Computed values

According to WC, the (001) face of monoclinic NiTi (18.6 Å slab) (remark: doubtful: it includes the strain energy of another functional's geometry) has a surface energy of 1.9 J/m². At the HSE level, the (001) face of AgCuF$_{3}$ (Pnma) (11.0 Å slab) shows a largest spin moment on one atom of 0.850 μB. At the mTASK level, the (111) surface of Rb2MnI6 (Fm-3m) (19.2 Å film) shows a magnetic moment of 0.3 μB per atom. According to GGA-PBEsol, the (101) face of Ta$_{4}$IrCo (P4/mcc) (5.9 Å slab) has a work function of 4.4 eV. At the r2SCAN+D3(BJ) level, neutral In on the Al site (In$_{\mathrm{Al}}$) in Ba$_{2}$In$_{7}$Al (P$\bar{4}$m2) (40-atom cell, μ$_{i}$ = μ$_{i}$(pure element)) shows a formation energy of -0.5 eV. According to rVV10, an atomically thin sheet of ZrPtSSe$_{3}$ (Pm) (3 monolayers) (remark: doubtful) has an ionization energy of 5.3 eV. In the lab, V (bcc, Im-3m) shows a work function of 4.09 eV (thermal work function). According to HSE, the (0001) surface of V (Im-3m) (10.6 Å film) has a work function of 4.0 eV. According to MACE-MPA-0 (machine-learned potential), neutral Sb on the Zr site (Sb$_{\mathrm{Zr}}$) (5-fold site) in Zr$_{5}$Sb$_{3}$ (P6$_{3}$/mcm) (48-atom host supercell, Sb-rich regime) has a formation energy of -0.5 eV. At the PBEsol+DMFT level, As substituting for N in Ti3InN (Cmmm) (1 in 6) shows a largest lasting moment of a d shell in the paramagnet of 0.201 μB and a largest instantaneous moment of a d shell of 1.632 μB. According to LDA, the (100) face of Ca$_{4}$ZnO$_{5}$ (I4) (11.0 Å slab) has a theoretical band gap of 2.4 eV. At the r2SCAN+SOC level, Hf4NbMoC6 (Amm2) (remark: doubtful: it includes the strain energy of another functional's geometry) shows a formation energy of -0.7 eV per atom. According to r²SCAN, PbSn$_{5}$Se$_{2}$S$_{4}$ (C2) has a formation energy of -0.4 eV per atom.